First-principles data

We ran r2SCAN+rVV10 on the reaction La-O + NH3 → La-NH2 + H-O of one molecule with one La-O bond in non-crystalline LaAlO₃ (at one 2.33 Å bond picked as typical, with the attacked La bonded to 7 O, and the leaving O to 1 Al and 2 La at angles of 98° and 131° to the bond, in the product) (remark: a learned potential made the glass; other bonds change too) and found that its Bader charge of the attacked La is 2.13 e, its Bader charge of the leaving O is -1.46 e, its Bader charge of the molecule's N is -1.51 e and its Bader charge of the transferred H is 0.62 e. We ran r2SCAN+rVV10 on the reaction La-O + H2O → La-OH + H-O of one molecule with one La-O bond in amorphous La2Si2O7 (at one 2.36 Å bond picked for a low product, with the attacked La bonded to 7 O, and the leaving O to 3 La at angles of 109° and 110° to the bond, in the product) (remark: a learned potential made the glass; other bonds change too; the molecule falls apart with no barrier; the attacked bond doesn't fully break) and found that its Bader charge of the attacked La is 2.23 e, its Bader charge of the leaving O is -1.34 e, its Bader charge of the molecule's O is -1.35 e and its Bader charge of the transferred H is 0.60 e. We ran r2SCAN+rVV10 on the reaction La-O + HF → La-F + H-O of one molecule with one La-O bond in non-crystalline La₂O₃ (at one 2.36 Å bond picked for a low transition state, with the attacked La bonded to 6 O, and the leaving O to 3 La at angles of 106° and 106° to the bond, before the molecule comes) (remark: a learned potential made the glass) and found that its Bader charge of the attacked La is 2.07 e and its Bader charge of the leaving O is -1.36 e.